First-principles data

PPt$_{3}$Sr (#99)
functional: r²SCAN
volume: 18.4 Å³ per atom